Calculated properties

With PBE (216 sites) and PyCCE, we obtain for a complex of NV⁻ and a side-position Si impurity (10% ²⁹Si) in diamond (0.7% ¹³C) at an applied strain of (+1, +1, 0)% a Fermi contact interaction for carbon-13 at C1 of 123 MHz, a nuclear-spin quantum memories per color center of 0.322, a free-induction decay time T2* of 2.60 µs and a spin-echo coherence time of 1.42 ms.